Calculated properties

r2SCAN+rVV10 predicts that the etch step (*O)3Si(OH) + HF(g) + NH3(g) → (*O)2SiF(OH) + *OH + NH3(g) (HF breaking the Si-O back bond, with NH3 as the proton's relay) on silanol-terminated alpha-cristobalite SiO2 (101) surface, 4.9 OH nm⁻², all single silanols (surface area of 1.63 nm² per cell) (remark: not checked against measurements; a better way to the gas may need less; the product is barely a minimum) has a desorption energy (E_des) of the gas-phase product of 0.64 eV.